Calculated properties

* Pb2CdTeO6 (#225): LDA (remark: doubtful: it includes the strain energy of another functional's geometry) formation energy from the elements -1.34 eV/atom
* IrAsS (#29): PBEsol formation energy from the elements -0.66 eV/atom
* Ga3AlN2Sb2 (#160): MS-B86bl (remark: doubtful: it includes the strain energy of another functional's geometry) formation energy from the elements 0.21 eV/atom
* Mo3Cu2Al (P4/mmm): PET-OMat-S (machine-learned potential) formation energy from the elements 0.11 eV/atom